1. bare W(110), butanethiol adsorbed, 1.13 nm² cell: optB88-vdW//r2SCAN+rVV10 (remark: not checked against measurements) E_ads of the molecule (negative = bound) -1.83 eV
2. a-SiO₂ (4.1 OH/nm²), (ethylcyclopentadienyl)(pyrrolyl)ruthenium adsorbed, lateral cell area: 1.45 nm²: HSE06-D3(BJ)//r2SCAN+rVV10 (remark: not checked against measurements; one patch of a glass that a learned potential made; the slab has a lower form) E_ads of the molecule (negative = bound) -1.63 eV
3. a-Al₂O₃ (7.2 OH/nm²), Mo(CO)6 adsorbed on a full inhibitor layer of 1-octanethiol (bound by OctSH + OH* → C8H17S* + H2O; 4.5 per nm²), less one molecule per cell,, lateral cell area: 1.11 nm²: ωB97M-V//r2SCAN+rVV10 (remark: not checked against measurements; one patch of a glass that a learned potential made; the slab has a lower form) E_ads of the molecule (negative = bound) -0.48 eV
4. a-Si₃N₄ with 4.3 NH₂/nm² and 4.3 NH/nm², butanal adsorbed, lateral cell area: 1.16 nm²: optB88-vdW//r2SCAN+rVV10 (remark: not checked against measurements; one patch of a glass that a learned potential made; the slab has a lower form) E_ads of the molecule (negative = bound) -0.80 eV
5. bare TiN(100), MoO2Cl2 adsorbed on a full inhibitor layer of 3-hexyne (bound by hexyne → C6H9* + ½ H2; 2.8 per nm²), less one molecule per cell,, 1.78 nm² cell: rev-vdW-DF2//r2SCAN+rVV10 (remark: not checked against measurements; its electronic state is in doubt) E_ads of the molecule (negative = bound) -3.55 eV
6. bare Ru(0001), bis(cyclopentadienyl)ruthenium adsorbed on a full inhibitor layer of acetic acid (bound by AcOH → C2H3O2* + ½ H2; 7.6 per nm²), 1.57 nm² cell: r2SCAN+rVV10 (remark: not checked against measurements) E_ads of the molecule (negative = bound) -0.38 eV
7. a-HfO₂ (6.7 OH/nm²), tetrakis(dimethylamido)hafnium adsorbed on a full inhibitor layer of 1,2,4-triazole (bound by triazole + OH* → C2H2N3* + H2O; 4.2 per nm²), lateral cell area: 1.19 nm²: r2SCAN+rVV10 (remark: not checked against measurements; one patch of a glass that a learned potential made) E_ads of the molecule (negative = bound) -1.33 eV